First-principles data

InBi(001)/GeAsSe(001) stack by r²SCAN+rVV10 → d_min (film–substrate) 3.58 Å, interface dipole -0.13 eV